hexagonal magnesium nitride in P63/mmc, No. 194, -2.25% (0001) biaxial strain, out-of-plane dimension fixed
functional: HSE12
lowest q = 0 optical phonon frequency ν_opt (minus sign if imaginary): 143.1 1/cm

cubic ordered Sr0.5Ca0.5Sc2O4 in F-43m, No. 216, biaxially strained by +0.75% in the (110) plane
functional: r2SCAN meta-GGA
lowest q = 0 optical phonon frequency ν_opt (minus sign if imaginary): 153.2 1/cm

tetragonal PdRuSc2 in P4/mmm, No. 123
functional: MACE-MPA-0 (machine-learned potential)
lowest q = 0 optical phonon frequency ν_opt (minus sign if imaginary): 111.7 1/cm

rhombohedral SnBaS3 in R-3c, No. 167
functional: DFT (PBEsol)
lowest q = 0 optical phonon frequency ν_opt (minus sign if imaginary): -36.28 1/cm